Calculated properties

TiV2Ir9 in P4/mmm, No. 123 was studied in DFT-r2SCAN, where its occupation n_3d per Ti atom equals 2.8, its occupied Ti 3d band centre relative to E_F equals -2.82 eV, its occupation n_3d per V atom equals 3.8, its occupied V 3d band centre relative to E_F equals -2.67 eV, its occupation n_5d per Ir atom equals 7.9 and its occupied Ir 5d band centre relative to E_F equals -3.64 eV.

Within DFT-r2SCAN, MgAu2Zn in P4/mmm is found to have an occupation n_5d per Au atom of 9.8, an occupied Au 5d band centre relative to E_F of -5.08 eV, an occupation n_3d per Zn atom of 10 and an occupied Zn 3d band centre relative to E_F of -7.87 eV.

Au(SeO3)Cl in P-1 was studied in r2SCAN+rVV10, where its occupation n_5d per Au atom equals 8.9, its mean energy of the filled gold 5d states measured from the valence band edge equals -3.42 eV, its occupation n_4p per Se atom equals 2.1, its mean energy of the filled selenium 4p states measured from the valence band edge equals -4.95 eV, its occupation n_3p per Cl atom equals 5.4 and its mean energy of the filled chlorine 3p states measured from the valence band edge equals -1.49 eV.

LiBaB3S6 in Cc was studied in DFT-r2SCAN, where its occupation n_5p per Ba atom equals 6.0, its mean energy of the filled barium 5p states measured from the valence band edge equals -11.83 eV, its occupation n_2p per B atom equals 2.3, its occupation n_3p per S atom equals 4.6 and its mean energy of the filled sulfur 3p states measured from the valence band edge equals -2.19 eV.

Within DFT-r2SCAN, CaAlSiN3 in P21 is found to have an occupation n_3p per Al atom of 0.9, a mean energy of the filled aluminum 3p states measured from the valence band edge of -3.47 eV, an occupation n_3p per Si atom of 1.1, a mean energy of the filled silicon 3p states measured from the valence band edge of -4.32 eV, an occupation n_2p per N atom of 4.7 and a mean energy of the filled nitrogen 2p states measured from the valence band edge of -2.60 eV.

Within DFT-r2SCAN, Sm3CuGeS7 in P63 is found to have an occupation n_3p per S atom of 4.7 and a mean energy of the filled sulfur 3p states measured from the valence band edge of -2.65 eV.

Within r2SCAN+U, olivine-type LiCoAsO4 is found to have an occupation n_2p per O atom of 5.1 and a mean energy of the filled oxygen 2p states measured from the valence band edge of -3.57 eV.

Na2HPO4 in P2_1, No. 4 was studied in DFT-r2SCAN, where its occupation n_1s per H atom equals 0.4, its mean energy of the filled hydrogen 1s states measured from the valence band edge equals -7.35 eV, its occupation n_3p per P atom equals 1.1, its mean energy of the filled phosphorus 3p states measured from the valence band edge equals -4.52 eV, its occupation n_2p per O atom equals 5.1 and its mean energy of the filled oxygen 2p states measured from the valence band edge equals -2.38 eV.